First-principles data

1. O-site N dopant in a-InGaZnO₄, at an O site originally bonded to Zn at 1.96 Å, In at 2.03 Å, In at 2.08 Å: DFT (r2SCAN) (remark: a learned potential made the glass; not checked against measurements, and a related check on crystals missed; a single hole may be bound too weakly; one site in one model; in a larger cell the conduction band may take its electrons; the holes would rather be in the valence band) effective correlation energy U 1.43 eV